First-principles data

CsSnP (R3m) was studied in DFT (PBEsol), where its volume equals 32.2 Å³/atom.

BaPdZnAs2 (I-4m2) was studied in DFT (PBEsol), where its volume equals 21.2 Å³/atom.

Gd2Co2Si3Ge3 (C2) was studied in HISS, where its magnetization M equals 1.39 μB per atom.

Within rSCAN, GaAl2P2Sb (I-4m2) (under uniaxial strain of -1.2% in the [001] direction) is found to have an elastic strain energy of 0.871 meV/atom and a uniaxial stress (tension positive) of -0.994 GPa.